Computed values

At the r²SCAN+rVV10 level, Ba$_3$Sn$_2$N$_2$ (P2$_1$/m) shows an ε$_2$^inter(0.5 eV) of 2.8, an ε$_2$^inter(0.75 eV) of 0.98, an ε$_2$^inter(1 eV) of 1.7, an ε$_2$^inter(1.25 eV) of 2.3, an ε$_2$^inter(1.5 eV) of 3.4 and an ε$_2$^inter(2 eV) of 8.1.

At the r2SCAN level, Ba$_2$RhO$_4$ (I4/mmm) shows an ε$_2$^inter(0.5 eV) of 0.23, an ε$_2$^inter(0.75 eV) of 0.02, an ε$_2$^inter(1 eV) of 0.15, an ε$_2$^inter(1.25 eV) of 0.53, an ε$_2$^inter(1.5 eV) of 2.8 and an ε$_2$^inter(2 eV) of 3.7.

According to r²SCAN+rVV10, Y$_3$BiP$_2$ (P$\bar{3}$m1) has an ε$_2$^inter(3 eV) of 9.6 and an ε$_2$^inter(5 eV) of 9.7.

According to r²SCAN+rVV10, KNiAs (C2/m) has an ε$_2$^inter(0.5 eV) of 18, an ε$_2$^inter(0.75 eV) of 46, an ε$_2$^inter(1 eV) of 20, an ε$_2$^inter(1.25 eV) of 7.9, an ε$_2$^inter(1.5 eV) of 5.4 and an ε$_2$^inter(2 eV) of 2.7.

According to r2SCAN, Ba$_2$EuReO$_6$ (I4/m) has an ε$_2$^inter(3 eV) of 0.08 and an ε$_2$^inter(5 eV) of 3.1.

According to r2SCAN, Sr$_2$Au$_3$In$_4$Sn (P$\bar{4}$m2) has an ε$_2$^inter(3 eV) of 12 and an ε$_2$^inter(5 eV) of 5.1.

According to r2SCAN, NdPtSi (I41md) has an ε$_2$^inter(3 eV) of 7.7 and an ε$_2$^inter(5 eV) of 9.2.

According to r2SCAN, SrMgAg (Pnma) has an ε$_2$^inter(3 eV) of 3.1 and an ε$_2$^inter(5 eV) of 2.1.

At the r2SCAN level, HfTiAs$_2$Te$_2$ (Imm2) shows an ε$_2$^inter(0.5 eV) of 26, an ε$_2$^inter(0.75 eV) of 22, an ε$_2$^inter(1 eV) of 27, an ε$_2$^inter(1.25 eV) of 39, an ε$_2$^inter(1.5 eV) of 24 and an ε$_2$^inter(2 eV) of 18.

At the r2SCAN level, lanthanum aluminum germanide (P6$_3$/mmc) shows an ε$_2$^inter(0.5 eV) of 58, an ε$_2$^inter(0.75 eV) of 41, an ε$_2$^inter(1 eV) of 36, an ε$_2$^inter(1.25 eV) of 26, an ε$_2$^inter(1.5 eV) of 31 and an ε$_2$^inter(2 eV) of 12.

At the r2SCAN level, Pt$_3$Zn$_4$ (R$\bar{3}$m) shows an ε$_2$^inter(0.5 eV) of 65, an ε$_2$^inter(0.75 eV) of 65, an ε$_2$^inter(1 eV) of 31, an ε$_2$^inter(1.25 eV) of 20, an ε$_2$^inter(1.5 eV) of 14 and an ε$_2$^inter(2 eV) of 14.

At the r²SCAN+rVV10 level, tetragonal indium(II) telluride shows an ε$_2$^inter(0.5 eV) of 0.03, an ε$_2$^inter(0.75 eV) of 0.08, an ε$_2$^inter(1 eV) of 0.53, an ε$_2$^inter(1.25 eV) of 1.9, an ε$_2$^inter(1.5 eV) of 3.9 and an ε$_2$^inter(2 eV) of 5.8.

According to r2SCAN, MgPd$_2$Bi (Fm$\bar{3}$m) has an ε$_2$^inter(0.5 eV) of 26, an ε$_2$^inter(0.75 eV) of 60, an ε$_2$^inter(1 eV) of 20, an ε$_2$^inter(1.25 eV) of 14, an ε$_2$^inter(1.5 eV) of 16 and an ε$_2$^inter(2 eV) of 21.

At the r2SCAN level, Y2AgZn4Al3 (P-4m2) shows an ε$_2$^inter(3 eV) of 15 and an ε$_2$^inter(5 eV) of 7.2.

At the r2SCAN level, Rh$_2$InSi (Cmcm) shows an ε$_2$^inter(0.5 eV) of 43, an ε$_2$^inter(0.75 eV) of 31, an ε$_2$^inter(1 eV) of 28, an ε$_2$^inter(1.25 eV) of 18, an ε$_2$^inter(1.5 eV) of 15 and an ε$_2$^inter(2 eV) of 15.

At the r2SCAN level, LaMg$_2$Au$_2$Ge$_2$ (R$\bar{3}$m) shows an ε$_2$^inter(0.5 eV) of 11, an ε$_2$^inter(0.75 eV) of 11, an ε$_2$^inter(1 eV) of 13, an ε$_2$^inter(1.25 eV) of 16, an ε$_2$^inter(1.5 eV) of 20 and an ε$_2$^inter(2 eV) of 18.